Calculated properties

We ran HISS on a Ga dangling bond (backed by two As and one O) with added O near the interface of Al2O3 on cation-terminated In0.5Ga0.5As(001) (0.4 Å into In₀.₅Ga₀.₅As from interface 1 (cation-terminated top (001) face of In₀.₅Ga₀.₅As, in contact with Al₂O₃)) (remark: one site in one model; a lower structure may be missing; the passivant also bonds to other atoms; includes a wider rearrangement of the stack; the same calculation in HSE06 missed its lab check) and found that its transition level above valence band of In0.5Ga0.5As (+1/-1) is 0.63 eV.